DFT results

## Ag4Zn2Si2Se3S5 in P1
DFT (r2SCAN) results
static k value: 9.1

## Sn3Si6C in Imm2, external pressure of 2 GPa
DFT (r2SCAN) results
near-Fermi-level density of states (DOS, window half-width ≈ 0.2 eV): 0.119 states/eV per atom